We ran RPBE on rescaled rev-vdW-DF2 geometries on substitutional Mo on one Si site 3.0 Å below the Si-terminated NiSi₂(111) surface (relaxed Mo position: off-site) (remark: the same calculation in rev-vdW-DF2 missed its lab check on pure metals) and found that its ΔE_sub (Mo from Mo(s), Si to Si(s)) is 0.77 eV and its E_seg (vs. equivalent site 4.6 Å deep, negative when this site is preferred) is 0.10 eV. When an isolated pair of neutral B and Ne atoms (lowest electronic state found, relative to the separate atoms) is calculated with scalar-relativistic MP2 (remark: not checked against measurements), the interaction potential at an internuclear distance of 1.3 Å is 3.522 eV, the interaction potential at an internuclear distance of 1.4 Å is 2.679 eV, the interaction potential at an internuclear distance of 1.5 Å is 2.070 eV, the interaction potential at an internuclear distance of 1.6 Å is 1.604 eV, the interaction potential at an internuclear distance of 1.8 Å is 0.939 eV and the interaction potential at an internuclear distance of 2 Å is 0.522 eV. We ran r²SCAN ΔSCF on r²SCAN+rVV10 geometries on an O atom (bonded to Ru) of intact adsorbed RuO4 on pristine molybdenum (110) substrate (adsorbate coverage of 0.89 per nm²) (remark: not checked against measurements; partly dissociated, with a bond stretched by over 18%; at best metastable, as a reacted form is lower; a charge-transfer final state, so the main line may lie higher) and found that its O 1s core-electron binding energy shift (ΔCEBE) relative to O bound to Ru in an isolated RuO₄ molecule once the adsorbate-free substrate's work function is added is -4.71 eV and its O 1s final-state shift (screening part only) vs. Ru-bonded O in RuO₄(g), after adding the adsorbate-free surface work function is -3.61 eV. We ran transition-state theory on optB88-vdW//r²SCAN+rVV10 on the reaction O-H* + SiH(NMe2)3 → O-SiH(NMe2)2* + HNMe2 (SiH(NMe2)3 = tris(dimethylamino)silane) on non-crystalline SiO₂ with 4.1 surface OH groups per square nanometer (lateral cell area 1.45 nm², under 10 Pa of gas) (remark: r2SCAN+rVV10 missed its lab check on sticking probabilities; one patch of a glass that a learned potential made; the slab has a lower form) and found that its log10(r_net / s⁻¹) per site at 150 °C, competing reactions neglected is 3.4, its log10(r_net / s⁻¹) per site at 250 °C, competing reactions neglected is 3.1, its log10(r_net / s⁻¹) per site at 350 °C, competing reactions neglected is 2.1 and its log10(r_net / s⁻¹) per site at 450 °C, competing reactions neglected is 1.3. When SrNiSi₃ in I4mm (at the r2SCAN equilibrium geometry) is calculated with r2SCAN, the (ρ₀λ)_a, constant mean free path is 13.2 ×10⁻¹⁶ Ω m², the ρ₀λ product along c (constant mean free path approximation) is 22.3 ×10⁻¹⁶ Ω m² and the ρ·λ (constant-MFP model, with ρ taken as 3/Tr σ) is 15.3 ×10⁻¹⁶ Ω m². When N on O's site in amorphous In-Ga oxide (In:Ga = 1:2) (mean over 4 sites with 2 In + 1 Ga around the replaced O) is calculated with HSE06 (remark: a learned potential made the glass; not checked against measurements, and a related check on crystals missed; a single hole may be bound too weakly), the donor ionization energy (0/+) is 1.18 eV, the (-/0) thermodynamic transition level below the conduction band edge is 0.95 eV, the (0/+) thermodynamic transition level above the valence band edge is 1.70 eV and the acceptor ionization energy (-/0) is 1.94 eV. When a surface Al atom (bonded to 2 F and 2 O, and to Cl of the adsorbate; 0.1 Å below the adsorbate-free surface's top heavy atom) beside intact adsorbed BCl3 on amorphous Al₂O₃ surface with F at an areal density of 7.2 atoms/nm² (adsorbate coverage of 0.90 per nm²) is calculated with HSE06 ΔSCF on r²SCAN+rVV10 geometries (remark: its lab check passed, but had no case like this; one small patch, and a learned potential made the glass; the surface is metastable, as it has a lower form; partly dissociated, with a bond stretched by over 18%; at best metastable, as a reacted form is lower; a bond of the surface opens), the Al 2p3/2 relative binding energy (substrate line set to zero) is 0.15 eV. We ran HSE06 on r²SCAN+rVV10 geometries on a free-standing (011) film of 8 cation layers cut from polar orthorhombic (Pca21) HfO2 (polar axis c, at -1.5% biaxial strain, with 1 × (OH⁻ added on the positive face and H⁺ added on the negative face) per 36 Å² cell) (remark: this method missed its lab check; sensitive to the arrangement of H; the k-mesh can miss a band edge) and found that its bulk-referenced IP on the positive side of the polarization is 8.15 eV and its ionisation potential from the bulk valence band maximum at the negatively polarised face is 7.04 eV.